DFT results

[MACE-MPA-0 (machine-learned potential)] KZrTe2 (R3m), (11-20) surface, 4.1 Å film (remark: doubtful: the cell's symmetry or starting geometry may have kept it from a lower structure): surface energy = 0.27 J/m2
[r2SCAN meta-GGA] Al5 Sc6 Zn1(010) surface (Cmmm), 21.2 Å film: surface energy = 1.39 J/m2
[DFT (PBEsol)] Au1 Cu2 Pd2(001) surface (C2/m), 8.6 Å film: surface energy = 1.90 J/m2
[DFT (PBEsol)] BaZnIn3 (I4mm), (100) surface, 9.4 Å film: surface energy = 0.75 J/m2
[r2SCAN meta-GGA] Ag1 Pd1 S4 V2(11-20) surface (P-3m1), 4.7 Å film: surface energy = 1.05 J/m2
[mBEEF] Pd8 Pt1 Zn2(100) surface (C2/m), 20.1 Å film (remark: doubtful: it includes the strain energy of another functional's geometry): surface energy = 1.62 J/m2
[DFT (PBEsol)] Ag2 Ca1 Sn1(100) surface (Pmmn), 12.2 Å film: surface energy = 0.82 J/m2
[HSE03] Fe1 Ge1 Nb1(100) surface (Pnma), 12.5 Å film (remark: doubtful: it includes the strain energy of another functional's geometry): surface energy = 2.73 J/m2
[r2SCAN+rVV10] Hf1 Mo1 N6 Ti4(100) surface (C2/m), 9.1 Å film: surface energy = 2.95 J/m2
[r2SCAN+SOC] Mo3Al2C (P4132), (001) surface, 5.1 Å film (remark: doubtful: it includes the strain energy of another functional's geometry): surface energy = 2.62 J/m2
[MS0] V8Au (I4/mmm), (101) surface, 11.6 Å film (remark: doubtful: it includes the strain energy of another functional's geometry): surface energy = 2.77 J/m2
[DFT (PBEsol)] Bi5 La6 Sb1(010) surface (C2/m), 13.9 Å film: surface energy = 0.96 J/m2
[r2SCAN meta-GGA] In1 La1 O1 Se2(100) surface (P4/nmm), 8.2 Å film: surface energy = 0.48 J/m2
[HSE06 hybrid DFT] Nb8Sn (I4/mmm), (110) surface, 13.9 Å film (remark: doubtful: it includes the strain energy of another functional's geometry): surface energy = 2.73 J/m2
[r2SCAN meta-GGA] Ni3 Si4(010) surface (C2/m), 7.2 Å film: surface energy = 1.82 J/m2
[DFT (PBEsol)] Rh1 Ta5(110) surface (P4/mmm), 4.6 Å film: surface energy = 2.70 J/m2
[DFT (PBEsol)] Ag1 Au1 Pd1 Sn1(110) surface (F-43m), 9.2 Å film (remark: doubtful: the cells may differ in a second way, such as a distortion that only some of them made, so their differences needn't come from the stated change): surface energy = 0.84 J/m2
[rev-vdW-DF2] Ag1 Ba1 Bi1 S3(100) surface (P2_1/m), 8.2 Å film (remark: doubtful: it includes the strain energy of another functional's geometry): surface energy = 0.62 J/m2
[LDA (VWN)] Cd2 Pr1(10-10) surface (P6/mmm), 8.8 Å film (remark: doubtful: it includes the strain energy of another functional's geometry): surface energy = 1.32 J/m2
[r2SCAN meta-GGA] Br1 Cs2 I3 Sn1(100) surface (Immm), 14.4 Å film (remark: doubtful: the k-mesh, or the interpolation on it, may be too coarse): surface energy = 0.08 J/m2
[SevenNet-0 (machine-learned potential)] Cd1 Ce2 Pd2(100) surface (P4/mbm), 11.5 Å film: surface energy = 0.86 J/m2
[MS0] ordered InP0.2As0.8(100) surface (Imm2), 6.4 Å film (remark: doubtful: it includes the strain energy of another functional's geometry): surface energy = 0.61 J/m2
[vdW-DF-C09] Bi2 Ir1(001) surface (C2/m), 5.8 Å film (remark: doubtful: it includes the strain energy of another functional's geometry): surface energy = 0.80 J/m2
[DFT-LDA] Al1 Au1 S2(110) surface (P2/c), 9.4 Å film (remark: doubtful: it includes the strain energy of another functional's geometry): surface energy = 1.01 J/m2